Simulation summary

r²SCAN+rVV10 run on (101)-oriented α-cristobalite SiO2 with 4.9 single surface silanol groups per square nanometer, etch step H(g) → H (on the site's own Si), with the surface's Si-C parted (the first reaction of H• near the Si-O back bond of (*CH2)2(*O)SiF; CH2 in place of two of the site's O neighbours), in-plane cell area of 1.63 nm² finished: length of the new Si-H bond in the product = 1.47 Å